DFT results

Cd₂SSe [R3̄m], at 2 GPa by DFT-LDA (remark: doubtful) -> density of states within about 0.2 eV of the Fermi energy 0.166 states/eV per atom
SnGe₉ [Imm2], -2% biaxial strain parallel to (100) by GFN1-xTB (tight binding) -> density of states within about 0.2 eV of the Fermi energy 0.050 states/eV per atom
CrTiCN [R3m] by AM05 -> density of states within about 0.2 eV of the Fermi energy 0.772 states/eV per atom, average electron speed at the Fermi level 2.050 10⁵ m/s, spin polarisation in the vicinity of the Fermi level 41.95 %, highest spin moment of any atom 1.022 μ_B
SnGe [P2/c] by LAK -> density of states within about 0.2 eV of the Fermi energy 0.372 states/eV per atom, average electron speed at the Fermi level 11.53 10⁵ m/s
tetrataenite (NiFe), uniaxial strain ∥ [100]: -0.5% by DFT-LDA -> density of states within about 0.2 eV of the Fermi energy 0.656 states/eV per atom, average electron speed at the Fermi level 4.362 10⁵ m/s, spin polarisation in the vicinity of the Fermi level -42.24 %, highest spin moment of any atom 2.576 μ_B; vs expt.: unstrained Fe0.5Ni0.5 (alloy, Fm-3m): ordered moment = 2.6 μB (for Fe, neutron diffraction and magnetometry)
SiPb [P6₃/mmc] by GGA-PBEsol -> density of states within about 0.2 eV of the Fermi energy 0.583 states/eV per atom
WAg [Cmmm] by GGA-PBEsol -> density of states within about 0.2 eV of the Fermi energy 0.658 states/eV per atom, average electron speed at the Fermi level 5.606 10⁵ m/s
Pd₅NiGe₃ [Amm2], -2.4% biaxial strain parallel to (001) by GGA-PBEsol -> density of states within about 0.2 eV of the Fermi energy 0.231 states/eV per atom, strain energy 9.563 meV atom⁻¹, average in-plane stress (tensile positive) -4.548 GPa
Sn₂W₂MoS₁₀, ultrathin sheet by r2SCAN meta-GGA -> density of states within about 0.2 eV of the Fermi energy 0.230 states/eV per atom
TaNb2WRu2 [P4mm], +1.5% biaxial strain in the (110) plane, other dimensions held by GGA-PBEsol -> density of states within about 0.2 eV of the Fermi energy 0.860 states/eV per atom, strain energy 11.68 meV atom⁻¹, average in-plane stress (tensile positive) 8.061 GPa
LaPt₂Si [R3̄m] by GGA-PBEsol -> density of states within about 0.2 eV of the Fermi energy 0.445 states/eV per atom, average electron speed at the Fermi level 6.235 10⁵ m/s
MnFe₅ [P3̄m1] by r2SCAN meta-GGA -> density of states within about 0.2 eV of the Fermi energy 0.467 states/eV per atom, spin polarisation in the vicinity of the Fermi level 16.16 %, highest spin moment of any atom 2.445 μ_B
Fe₂Co₅ [I4/mmm], -0.5% biaxial strain parallel to (001) by r2SCAN meta-GGA -> density of states within about 0.2 eV of the Fermi energy 0.771 states/eV per atom, spin polarisation in the vicinity of the Fermi level -64.52 %, highest spin moment of any atom 2.854 μ_B
TaCuAl [Cmmm] by WC -> density of states within about 0.2 eV of the Fermi energy 0.422 states/eV per atom
EuScMn₄P₄ [P2/m], uniaxial strain ∥ [010]: +2.4% by GGA-PBEsol -> density of states within about 0.2 eV of the Fermi energy 0.787 states/eV per atom, spin polarisation in the vicinity of the Fermi level 18.57 %, highest spin moment of any atom 6.350 μ_B, strain energy 3.444 meV atom⁻¹, uniaxial stress (tension positive) 3.167 GPa
GeMo₂SnTe₆ [R3], -1% biaxial strain parallel to (0001) by DFT-LDA -> density of states within about 0.2 eV of the Fermi energy 1.328 states/eV per atom, highest spin moment of any atom 0.000 μ_B